First-principles data

## silicon with gallium and antimony concentrations of 10^20 and 10^16 cm⁻³ respectively, grown at 1200 °C under a hydrogen partial pressure of 10^−1 bar and post-annealed at 300 °C
HSE (25% exact exchange in Si, 33% in Ge) defect energies with mass action results
log₁₀ of the hole density in cm⁻³: 20.00
log10 of the solubility limit in cm⁻³: 20.06
dopant chemical potential relative to saturation: -0.0361 eV

## crystal of WS2 grown at anion share 0 and a temperature of 700 °C, with niobium doping of 10^17 per cm³
Our DFT code (r2SCAN) results
log₁₀ of the hole density in cm⁻³: 16.80
acceptor energy level: 0.110 eV
dopant chemical potential relative to saturation: -0.977 eV

## GaAs–45% GaP solid solution with 10^18.18 cm⁻³ Mg doping, grown at 1000 °C (anion share 0.5)
VASP (PBEsol with hybrid band edges) results
log₁₀ of the hole density in cm⁻³: 18.10
log₁₀(compensating charge density/cm⁻³): 15.3
log10 of the solubility limit in cm⁻³: 18.81
dopant chemical potential relative to saturation: -0.314 eV

## magnesium-doped CuScO2 with a dopant concentration of 10^19.85 cm⁻³, grown at 835 °C with anion and copper shares of 1 and 0 respectively
VASP (PBEsol with hybrid band edges) results
log₁₀ of the hole density in cm⁻³: 16.36
dopant chemical potential relative to saturation: -0.289 eV